First-principles data

crystal  theory  remark  result
InₓAl₁₋ₓAs (x = 0.5)/AlAs heterostructure, (001) orientation, at the in-plane lattice constant of In₀.₀₆₂₅Ga₀.₉₃₇₅As  HSE06+SOC  -  conduction band offset Ec(AlAs) − Ec(In₀.₅Al₀.₅As) 0.0358 eV; valence band offset Ev(In₀.₅Al₀.₅As) − Ev(AlAs) 0.420 eV; calculated band gap of In₀.₅Al₀.₅As 1.52 eV; calculated band gap of AlAs 1.97 eV
orthorhombic Ag₂BaSnSe₄(010) covered by hexagonal PdTe(0001)  r2SCAN+rVV10 with HSE06 band edges  this method failed a lab check: a barrier's change between two metals on one substrate  n-type SBH 0.877 eV; p-type SBH -0.00472 eV
triclinic CaGe₂O₅(100) with a trigonal SnS₂(0001) overlayer  r2SCAN+rVV10 with HSE06 band edges  -  valence band offset Ev(SnS₂) − Ev(CaGe₂O₅) 1.16 eV; conduction band offset Ec(SnS₂) − Ec(CaGe₂O₅) -1.22 eV
Ru₃Y gate on a-ZrO₂  r2SCAN  a learned potential made the glass  work function of the separated electrode 3.18 eV; unrelaxed interfacial separation energy per unit area 3.44 J m-2
film of bcc Na(110) on cubic Laves phase PrPt₂(100), coincidence cell 2  r2SCAN+rVV10  -  ideal work of separation 1.35 J m-2; shortest nearest-neighbour distance across the interface 2.77 angstrom; contact potential Vc -1.33 eV
film of antiperovskite K₃OI(100) on cubic Cu₃TaS₄(100)  r2SCAN+rVV10  -  shortest nearest-neighbour distance across the interface 1.79 angstrom
film of fcc Ag(100) on orthorhombic Nb₅B₆(010)  r2SCAN+rVV10  -  ideal work of separation 2.69 J m-2; shortest nearest-neighbour distance across the interface 2.73 angstrom; contact potential Vc 0.284 eV
Ge(001)–Ca₅Ge₃ interface  r2SCAN with HSE06 band edges  -  n-type SBH 0.377 eV; p-type SBH 0.276 eV
In0.8125Ga0.1875As/In0.6875Al0.3125As0.125P0.875 on In0.625Al0.375As(001)  HSE06+SOC  -  conduction band offset Ec(In₀.₆₈₇₅Al₀.₃₁₂₅As₀.₁₂₅P₀.₈₇₅) − Ec(In₀.₈₁₂₅Ga₀.₁₈₇₅As) 0.783 eV; valence band offset Ev(In₀.₈₁₂₅Ga₀.₁₈₇₅As) − Ev(In₀.₆₈₇₅Al₀.₃₁₂₅As₀.₁₂₅P₀.₈₇₅) 0.446 eV; calculated band gap of In₀.₈₁₂₅Ga₀.₁₈₇₅As 0.412 eV; calculated band gap of In₀.₆₈₇₅Al₀.₃₁₂₅As₀.₁₂₅P₀.₈₇₅ 1.64 eV
hexagonal CdSe(101̄0) with a hexagonal AlN(101̄0) overlayer  r2SCAN+rVV10 with HSE06 band edges  -  valence band offset Ev(AlN) − Ev(CdSe) -1.32 eV; conduction band offset Ec(AlN) − Ec(CdSe) 2.87 eV
film of rhombohedral ZnPtF₆(011̄2) on rhombohedral Sr₃P₂O₈(011̄2), coincidence cell 2  r2SCAN+rVV10  -  ideal work of separation 0.903 J m-2; shortest nearest-neighbour distance across the interface 1.92 angstrom; potential step due to the interface dipole 2.25 eV
film of trigonal TiTe₂(0001) on cuprite Cu₂O(111)  r2SCAN+rVV10  this method failed a lab check: work of separation  ideal work of separation 0.763 J m-2
cubic InP(111)B with a rhombohedral ZnGeO₃(0001) overlayer  r2SCAN+rVV10 with HSE06 band edges  -  valence band offset Ev(ZnGeO₃) − Ev(InP) -1.91 eV; conduction band offset Ec(ZnGeO₃) − Ec(InP) 1.17 eV
film of monoclinic Sc₂Si₂O₇(010) on hexagonal BeO(101̄0)  r2SCAN+rVV10  -  ideal work of separation 1.46 J m-2; shortest nearest-neighbour distance across the interface 1.67 angstrom; potential step due to the interface dipole -1.58 eV
tetragonal Ga₂Te₅(100) with an orthorhombic BaH₂(001) overlayer, coincidence cell 2  r2SCAN+rVV10 with HSE06 band edges  -  valence band offset Ev(BaH₂) − Ev(Ga₂Te₅) 0.660 eV; conduction band offset Ec(BaH₂) − Ec(Ga₂Te₅) 3.05 eV
Cmcm Fe3Al2Si4(010) on Pnma SrV2O6(001)  r2SCAN+rVV10  this method failed a lab check: work of separation  ideal work of separation 2.08 J m-2
Fm-3m HfN(100) on I-42d AgInTe2(001)  r2SCAN+rVV10  -  shortest nearest-neighbour distance across the interface 2.92 angstrom; potential step due to the interface dipole -3.53 eV
film of fcc Pb(111) on fcc Rh(111)  r2SCAN+rVV10  -  ideal work of separation 2.76 J m-2; shortest nearest-neighbour distance across the interface 2.66 angstrom; contact potential Vc -1.54 eV
film of bcc Nb(110) on tetragonal PbTiO₃(100)  r2SCAN+rVV10  this method failed a lab check: work of separation  ideal work of separation 2.32 J m-2
ZnC₄H₂O₄(H₂O)₂ bilayer  r2SCAN+rVV10  this method failed a lab check: normal stiffness  normal stiffness 115 GPa/nm
P63/mmc InGaO3(11-20) on P-43m Cu3TaTe4(100)  r2SCAN+rVV10  -  ideal work of separation 0.810 J m-2; shortest nearest-neighbour distance across the interface 2.02 angstrom; potential step due to the interface dipole 0.496 eV
film of cubic TiC(100) on cubic LaPt₂(110)  r2SCAN+rVV10  -  ideal work of separation 2.61 J m-2; shortest nearest-neighbour distance across the interface 2.04 angstrom; contact potential Vc 1.28 eV
film of cubic KCl(110) on cubic ErNiSb(110), coincidence cell 2  r2SCAN+rVV10  -  ideal work of separation 1.01 J m-2; shortest nearest-neighbour distance across the interface 2.70 angstrom; potential step due to the interface dipole -2.32 eV
HgₓCd₁₋ₓTe (x = 0.1875)/HgₓZn₁₋ₓTe (x = 0.625) heterostructure, (001) orientation, at the in-plane lattice constant of CdTe  HSE06+SOC  -  conduction band offset Ec(Hg₀.₆₂₅Zn₀.₃₇₅Te) − Ec(Hg₀.₁₈₇₅Cd₀.₈₁₂₅Te) -0.358 eV; valence band offset Ev(Hg₀.₁₈₇₅Cd₀.₈₁₂₅Te) − Ev(Hg₀.₆₂₅Zn₀.₃₇₅Te) -0.274 eV; calculated band gap of Hg₀.₁₈₇₅Cd₀.₈₁₂₅Te 0.919 eV; calculated band gap of Hg₀.₆₂₅Zn₀.₃₇₅Te 0.287 eV